{"compound": "LaRu2P2 (lanthanum ruthenium phosphide)", "space_group": "I4/mmm, #139", "system": "(101) facet, 7.5 Å thick", "method": "r²SCAN", "E_vac − E_F [eV]": 4.69}
{"compound": "(11-20) Pt2Ti2GeSi surface", "space_group": "R3m, #160", "system": "8.3 Å thick", "method": "PBEsol", "surface energy γ [J m⁻²]": 2.21}
{"compound": "Ni2GeSi", "space_group": "P21/m, #11", "system": "neutral Ni antisite on the Ge site, 32-atom cell, chemical potentials of the pure elements", "method": "PET-OMat-S (machine-learned potential)", "ΔE_f [eV]": 0.99}
{"compound": "Ni2AlAs", "space_group": "Pmc21", "method": "PBE", "formation enthalpy [eV per atom]": -0.38}
{"compound": "zinc silicon nitride (ZnSiN2)", "space_group": "R3m, #160", "system": "neutral N vacancy (next to 1 Si), periodic cell with 28 atoms", "method": "LDA", "net spin magnetization integrated over the cell [μ_B]": 0.977, "maximum site-projected spin moment [μ_B]": 0.261}
{"compound": "(10-10) wurtzite zinc sulfide surface", "space_group": "P63mc, #186", "system": "6.7 Å thick", "method": "PBE", "CBM depth below vacuum [eV]": 3.66, "observed": "ZnS (cubic, F-43m): electron affinity = 3.9 eV (298 K)"}
{"compound": "titanium (Ti)", "system": "slab cut parallel to the (111) plane, around 14 angstroms thick, outermost titanium swapped out for molybdenum", "method": "PBE", "N(E) within ~0.2 eV of E_F [states/eV per atom]": 1.569}
{"compound": "L12 InMg3", "system": "neutral In self-interstitial, periodic cell with 32 atoms", "method": "PBEsol", "largest host-atom relaxation distance [angstrom]": 0.435}
{"compound": "B2 nickel monoaluminide", "space_group": "Pm-3m, #221", "method": "PET-OMat-S (machine-learned potential)", "v_L (polycrystal) [km/s]": 6.571, "transverse sound velocity v_t of the polycrystalline aggregate [km/s]": 3.523, "θ_D^el [K]": 511.4}
{"compound": "Pt2Pd2TeSe3S4", "system": "atomically thin sheet", "method": "PBEsol", "mean nearest-neighbour (NN) spacing [angstrom]": 2.299, "thickness excluding van der Waals radii [angstrom]": 1.912, "length of lattice vector a [angstrom]": 7.846, "lattice constant b [angstrom]": 7.991, "average nearest-neighbor distance around Se (CN = 3) [angstrom]": 2.427, "average nearest-neighbor distance around Te (CN = 3) [angstrom]": 2.549}
{"compound": "Al5As4Sb", "space_group": "R3m", "method": "PBEsol", "V/N [Å3/atom]": 24.1}
{"compound": "GaSnTe2 (gallium tin telluride)", "space_group": "P4/mmm, #123", "system": "(110) facet, 15.2 Å thick", "method": "PBEsol", "surface energy γ [J m⁻²]": 0.23}
{"compound": "defect chalcopyrite HgIn2Te4", "space_group": "I-4", "system": "neutral In vacancy (site 1 of 2), 35-atom cell", "method": "PBEsol", "net spin magnetization integrated over the cell [μ_B]": 1, "maximum site-projected spin moment [μ_B]": 0.111}
{"compound": "CaCl2", "space_group": "Fm-3m", "system": "(311) surface, 10.0 Å film", "method": "PBEsol", "surface energy γ [J m⁻²]": 0.26}
{"compound": "AlB3Sb3As", "space_group": "R3m, #160", "method": "PET-OMAD-S+D3(BJ) (machine-learned potential)", "V/N [Å3/atom]": 18.8}
{"compound": "intermetallic CoAgAl", "space_group": "P3m1, #156", "method": "PBE", "c12 [GPa]": 102.0, "c13 [GPa]": 66.76, "c33 [GPa]": 199.6, "c44 [GPa]": 33.98, "maximum site-projected spin moment [μ_B]": 1.169, "Voigt-Reuss-Hill Poisson ratio ν_VRH": 0.351}
{"compound": "(100) GePb2 surface", "space_group": "I-4m2, #119", "system": "4.7 Å thick", "method": "r²SCAN", "N(E) within ~0.2 eV of E_F [states/eV per atom]": 0.661}
{"compound": "Cu2AuAsS4", "space_group": "P-42m, #111", "method": "PBE", "calculated bandgap [eV]": 0.00}
{"compound": "Li2IrReO6 (lithium iridium rhenium oxide)", "space_group": "R-3, #148", "system": "neutral Re vacancy, 40-atom cell, chemical potentials of the pure elements", "method": "PBEsol", "remark": "doubtful: it includes the strain energy of another functional's geometry", "ΔE_f [eV]": 7.32}
{"compound": "niobium (Nb)", "system": "(111) facet, 6.6 Å thick", "method": "PBE", "N(E) within ~0.2 eV of E_F [states/eV per atom]": 0.973}
{"compound": "4H-tin disulfide", "system": "atomically thin sheet, layer number N = 1", "method": "r2SCAN+D3(BJ)", "ionization potential [eV]": 7.07, "observed": "SnS2 (P-3m1): ionisation energy = 6.44 eV (single crystal, 300 K, slight surface contamination, possible band bending, XPS)"}
{"compound": "In2AlN3 (indium aluminum nitride)", "space_group": "Cmc21, #36", "method": "MACE-MPA-0 (machine-learned potential)", "formation enthalpy [eV per atom]": -0.43}
{"compound": "(11-20) ZrBaPI surface", "space_group": "R3m, #160", "system": "4.1 Å thick", "method": "PBEsol", "mean nearest-neighbour (NN) spacing [angstrom]": 2.750, "film thickness t from the outermost nuclear positions [angstrom]": 2.598, "shortest interatomic distance [angstrom]": 2.526}
{"compound": "(001) orthorhombic zinc monoantimonide surface", "system": "4.0 Å thick", "method": "r²SCAN", "surface energy γ [J m⁻²]": 0.43}
{"compound": "cadmium antimonide (CdSb)", "space_group": "Pbca, #61", "system": "(001) facet, 12.8 Å thick", "method": "HSE06", "remark": "doubtful: the step to a band edge, which was taken from another method's bands, may not hold here", "ionization potential [eV]": 4.81}
{"compound": "SnZr2SiO8", "space_group": "P-1, #2", "method": "MACE-MPA-0 (machine-learned potential)", "V/N [Å3/atom]": 11.7}
{"compound": "GeBi2Te4", "space_group": "R-3m, #166", "system": "substitutional Ga on the Ge site, substitution level 1/4", "method": "rev-vdW-DF2", "length of lattice vector a [angstrom]": 4.357, "lattice parameter c [angstrom]": 41.28, "average bond length at the dopant site (6 nearest neighbors) [angstrom]": 3.018, "ΔV/V (per-atom volumes) [%]": -0.571}
{"compound": "Nb2TaCN2", "space_group": "P3m1, #156", "method": "PBEsol", "N(E) within ~0.4 eV of E_F [states/eV per atom]": 0.381}
{"compound": "Al2InF9 (aluminum indium fluoride)", "space_group": "P-3m1, #164", "method": "PBEsol", "remark": "doubtful", "hole effective mass (harmonic mean over directions) [mₑ]": 2.574}
{"compound": "Sn3CSi12", "space_group": "I-4m2, #119", "method": "GFN1-xTB (tight binding)", "energy relative to the composition-weighted average of SnSi3 and CSi3 in their P-4m2 forms [meV per atom]": 63.48}
{"compound": "antimony selenide (Sb2Se3)", "system": "atomically thin sheet", "method": "r²SCAN", "ionization potential [eV]": 5.31}
{"compound": "TaWN2 (tantalum tungsten nitride)", "space_group": "P3m1, #156", "system": "(11-20) facet, 9.1 Å thick", "method": "LDA", "E_vac − E_F [eV]": 4.28}